We ran SevenNet-0 (machine-learned potential) on BiFe4NaO8 (R3m, no. 160) (remark: not the ground state; without LO-TO splitting) and found that its highest zone-center phonon frequency is 637 cm-1.
When MnCd2Ge (P-42m) is calculated with GGA-PBE, the formation energy is 0.20 eV/atom.
We ran r²SCAN on B6NP5 (Cm, no. 8) (+1.5% shear strain between [100] and [010]) and found that its calculated smallest direct gap is 2.096 eV.
When a 2D sheet of SSb2Te2 (+1.5% biaxial strain in its plane) is calculated with PET-OMat-S+D3(BJ) (machine-learned potential), the energy relative to the unstrained cell is 2.896 meV/atom and the mean in-plane stress, positive in tension is 1.013 N/m.
We ran r2SCAN+D3(BJ) on In4S3Se3 (P2/m, no. 10) (-1.5% biaxial strain in the (001) plane) and found that its volume is 23.8 Å³/atom.
When BaO6PbZr2 (P4/mmm, no. 123) (at 3 GPa) is calculated with GGA-PBEsol, the volume is 14.2 Å³/atom.
We ran PBE+D3(BJ) on BrCl2Li3 (P-6m2, no. 187) and found that its hole mass (harmonic mean over directions) is 0.780 m_e.
When Ge2SSe (Pmn21) (+2.4% biaxial strain in the (010) plane, other dimensions held) is calculated with rev-vdW-DF2 (remark: doubtful), the hole mass (harmonic mean over directions) is 0.439 m_e.
When NiPdSi (F-43m, no. 216) is calculated with r²SCAN, the density of states at the Fermi level is 0.551 states/eV per atom and the mean Fermi velocity is 7.326 10⁵ m/s.
We ran GGA-PBE on CuI2P2Ru2 (F-43m, no. 216) (+0.5% uniaxial strain along [111]) (remark: doubtful) and found that its mean transverse strain is -0.096 %.
We ran PET-MAD-S 1.6 (machine-learned potential) on Al2CS (R3m, no. 160) and found that its bulk modulus is 98 GPa.
We ran GGA-PBE on rhombohedral Sb (R-3m) and found that its highest zone-centre vibration of the computed cell is 150.4 cm⁻¹.
We ran GFN1-xTB (tight binding) on Si9Sn7 (R3m, no. 160) (-3% biaxial strain in the (0001) plane) and found that its volume is 25.5 Å³/atom.
We ran optB88-vdW on Hf3N4Ta (R-3m, no. 166) (at 1.5 GPa) and found that its density of states within about 0.2 eV of the Fermi level is 0.340 states/eV per atom.
When Sr2TiRuO6 (P4/mmm) (+3.6% biaxial strain in the (100) plane) is calculated with r²SCAN, the volume is 12.8 Å³/atom.
When hexagonal GaP (-0.75% biaxial strain in the (0001) plane) is calculated with r²SCAN, the static dielectric constant is 11.0. When unstrained GaP (zincblende, F-43m) is measured, the static permittivity is 11.1 (298 K).